Computed values

Calculations on the (001) lutetium orthoaluminate surface in Pnma, orthorhombic (7.6 Å film) with HSEsol yield an ionization energy of 7.21 eV.